When SrPdMnGe2 [I-4m2] is calculated with MACE-MPA-0 (machine-learned potential), the elastic stiffness coefficient c44 is 42.84 GPa, the Poisson's ratio (Voigt–Reuss–Hill average) is 0.285, the polycrystalline longitudinal sound velocity is 4.248 km/s, the polycrystalline transverse sound velocity is 2.330 km/s and the elastic Debye temperature θD is 284.5 K.

When Mg4IrPdIn2 [P-6m2] is calculated with MACE-MPA-0 (machine-learned potential), the elastic stiffness coefficient c44 is 24.07 GPa, the Poisson's ratio (Voigt–Reuss–Hill average) is 0.340, the polycrystalline longitudinal sound velocity is 4.041 km/s, the polycrystalline transverse sound velocity is 1.988 km/s and the elastic Debye temperature θD is 244.5 K.